| crystal | symmetry | method | result |
|---|---|---|---|
| MnIrPtGa | #119 | DFT (r2SCAN) | zz component of the Mn electric-field-gradient tensor in its principal axis system -2.09 ×10²¹ V/m²; manganese electric field gradient (EFG) asymmetry parameter 0.00; Mn quadrupolar coupling constant C$_Q$ (absolute value) 16.7 MHz; highest ν$_{NQR}$(Mn) 5.00 MHz; zz component of the Ga electric-field-gradient tensor in its principal axis system -0.49 ×10²¹ V/m²; gallium electric field gradient (EFG) asymmetry parameter 0.00 |
| ZrMo3Fe8 | P3m1 | DFT (r2SCAN) | zz component of the Zr electric-field-gradient tensor in its principal axis system 0.57 ×10²¹ V/m²; zirconium electric field gradient (EFG) asymmetry parameter 0.00; Zr quadrupolar coupling constant C$_Q$ (absolute value) 2.43 MHz; highest ν$_{NQR}$(Zr) 0.729 MHz |
| Rb4P2Se9 | C2/c | r2SCAN+rVV10 | zz component of the P electric-field-gradient tensor in its principal axis system 3.56 ×10²¹ V/m²; phosphorus electric field gradient (EFG) asymmetry parameter 0.41 |
| Rb$_2$NiS$_2$ | #71 | r2SCAN+rVV10 | zz component of the Rb electric-field-gradient tensor in its principal axis system 6.34 ×10²¹ V/m²; rubidium electric field gradient (EFG) asymmetry parameter 0.39; Rb quadrupolar coupling constant C$_Q$ (absolute value) 20.5 MHz; highest ν$_{NQR}$(Rb) 10.5 MHz; zz component of the Ni electric-field-gradient tensor in its principal axis system -13.3 ×10²¹ V/m²; nickel electric field gradient (EFG) asymmetry parameter 0.01 |
| SrCaMn$_2$O$_6$ | #26 | r2SCAN+U | zz component of the Sr electric-field-gradient tensor in its principal axis system -3.67 ×10²¹ V/m²; strontium electric field gradient (EFG) asymmetry parameter 0.79; Sr quadrupolar coupling constant C$_Q$ (absolute value) 27.0 MHz; highest ν$_{NQR}$(Sr) 4.27 MHz; zz component of the Ca electric-field-gradient tensor in its principal axis system -1.70 ×10²¹ V/m²; calcium electric field gradient (EFG) asymmetry parameter 0.78 |
| Mg$_2$CoRuSb$_2$ | #72 | DFT (r2SCAN) | zz component of the Sb electric-field-gradient tensor in its principal axis system -13.4 ×10²¹ V/m²; antimony electric field gradient (EFG) asymmetry parameter 0.08; Sb quadrupolar coupling constant C$_Q$ (absolute value) 176 MHz; highest ν$_{NQR}$(Sb) 52.7 MHz |
| La2Au3Al4Sb | P-4m2 | DFT (r2SCAN) | zz component of the La electric-field-gradient tensor in its principal axis system -6.20 ×10²¹ V/m²; lanthanum electric field gradient (EFG) asymmetry parameter 0.87; La quadrupolar coupling constant C$_Q$ (absolute value) 30.9 MHz; highest ν$_{NQR}$(La) 6.08 MHz; zz component of the Sb electric-field-gradient tensor in its principal axis system -18.4 ×10²¹ V/m²; antimony electric field gradient (EFG) asymmetry parameter 0.00 |
| C$_8$H$_8$CuN$_{14}$O$_4$ | #14 | r2SCAN+rVV10 | zz component of the Cu electric-field-gradient tensor in its principal axis system -10.4 ×10²¹ V/m²; copper electric field gradient (EFG) asymmetry parameter 0.07; Cu quadrupolar coupling constant C$_Q$ (absolute value) 55.6 MHz; highest ν$_{NQR}$(Cu) 27.8 MHz |